[r²SCAN+U+rVV10] KPbTiCl6 in Cc: average volume per atom = 25.8 Å3/atom
[r²SCAN+rVV10] SmTeI in Pmmn: average volume per atom = 39.6 Å3/atom